DFT results

According to GGA-PBEsol, CsTlTaCl6 (space group P3m1) (+3% (0001) biaxial strain, out-of-plane dimension fixed) has a density of states within about 0.2 eV of the Fermi level of 1.074 states/eV per atom, an energy relative to the unstrained cell of 5.422 meV/atom and a mean in-plane stress, positive in tension of 0.952 GPa.

At the PET-OMat-S (machine-learned potential) level, CdGaAsSe (space group R3m) shows a lowest optical phonon at the zone centre (negative if imaginary) of 42.85 cm⁻¹.

According to HSE, Ge2SnSiO8 (space group Pmmm) (uniaxial [001] strain of -2%) has a calculated band gap of 3.73 eV.

According to PET-OMat-S (machine-learned potential), Fe2S3N (space group C2/m) (ordered, space group C2/m, 0% unlike pairs) has an energy relative to the Pm order of 29.85 meV/atom.

According to r²SCAN, Zn2CdTe3 (space group Cmc2_1) has a calculated band gap of 1.57 eV.

According to OFR2, Rh2NiCuAl4 (space group Amm2) (at 10 gigapascals) (remark: doubtful: the average over energy may be far from the value at the Fermi level itself, and can even change the other way) has a density of states within about 0.2 eV of the Fermi level of 0.366 states/eV per atom.

At the r2SCAN+rVV10 level, TiMo2Se2Te4 (space group P-6m2) shows a formation energy of -0.58 eV per atom.

According to MACE-MPA-0 (machine-learned potential), WMo2CrC4 (space group Imm2) (ordered, space group Imm2, 67% unlike pairs) has a volume of 9.9 Å³ per atom.